* LiNbO3-type lithium tantalate, sodium atom occupying a lithium lattice site ($\mathrm{Na_{Li}}$), in the growth that favours it most, with chemical potentials relative to the elements of -2.99 eV for Na and -3.23 eV for Li: r2SCAN with HSE06 band edges (remark: not checked against measurements) ΔE$_{f}$(q = +4) with the Fermi energy at the VBM -2.31 eV, ΔE$_{f}$(q = +3) with the Fermi energy at the VBM -1.86 eV, ΔE$_{f}$(q = 0) with the Fermi energy at the VBM 0.48 eV, defect formation enthalpy with the Fermi energy at midgap 0.48 eV
* gas-phase reaction Nb(O)Et3 → Nb(O)Et2 + Et: PBE0-D3(BJ) r(Nb-C), leaving ligand, reactant geometry 2.157 Å, Wiberg-Mayer bond order to the leaving group (total) 0.86, relaxed force constant of the dissociating bond 201 N/m, net Bader charge on the leaving group in the reactant -0.44 e, electronic dissociation energy with fragments kept at their geometries in the reactant 329 kJ/mol
* reaction Al(CH3CH(CH2)CH3)(Cp)* → Al(Cp)* + CH3CH(CH2)CH3* on Al-terminated RuAl(100): rev-vdW-DF2 (remark: this method missed its lab check; the saddle has no imaginary mode on a rigid slab) forward activation barrier from the adsorbed reactant 0.74 eV
* amorphous InGaZnO4 (cooled at 270 K/ps), In atom (bonded to 6 O at 2.11 to 2.28 Å), defect-free, quenched sample 8: HSE06 on r2SCAN geometries (remark: such values missed their lab check, which had only other elements; a learned potential made the glass) indium-115 quadrupolar coupling C_Q -191 MHz
* rutile germania, nitrogen-hydrogen pair ($\mathrm{N_{O}}$–$\mathrm{H_{i}}$), charge 0: DFT-r2SCAN net Bader charge of one germanium atom located 2.0 Å from the centre of the defect 2.53 e, 2-atom average of the Ge net atomic charge (Bader) at 2.1 Å from the defect center 2.52 e, 2-atom average of the O net atomic charge (Bader) at 2.3 Å from the defect center -1.30 e, 2-atom average of the O net atomic charge (Bader) at 2.4 Å from the defect center -1.30 e, net Bader charge of one oxygen atom located 2.5 Å from the centre of the defect -1.30 e, net Bader charge of one oxygen atom located 2.6 Å from the centre of the defect -1.29 e
* added Ru atom in a-La$_{2}$O$_{3}$, charge +4, mean over cells' lowest sites: DFT-r2SCAN (remark: a learned potential made the glass) Bader charge of Ru 1.65 e, M$_{tot}$ 2 Bohr magnetons
* Si(NH$_{2}$)F$_{2}$-N(SiH$_{3}$)$_{2}$ + HF reaction in water (Si–N bond breaking, silicon nitride cluster model), 3 further explicit waters, etchant at 1 mol/L, associative path: ωB97M-V/SMD//B3LYP-D4 (remark: this method missed its lab check) G(reactant complex) − G(separated reactants) at 25 °C 29.6 kJ/mol, free energy of TS1 with respect to the isolated reactants at 25 °C (Si–F formation with 4 H transfers) 38.0 kJ/mol, free energy of intermediate 1 (adduct) at 25 °C with respect to the separated reactants -34.8 kJ/mol, Gibbs free energy of TS2 (Si–O bond formation) relative to the separated reactants at 25 °C -25.6 kJ/mol, G$_{rel}$ of intermediate 2 (adduct, 25 °C, reference: reactants at infinite separation) -46.6 kJ/mol, TS3 Gibbs energy vs. free reactants (3 H transfers, 25 °C) -9.8 kJ/mol
* adsorbate-free α-Al$_{2}$O$_{3}$(0001) surface, reaction MoF6 → MoF5* + F* (dissociative adsorption), 1.37 nm² cell: RPBE//r2SCAN+rVV10 (remark: not checked against measurements; other bonds change too) E$_{rxn}$ (product vs. separated reactants) -2.92 eV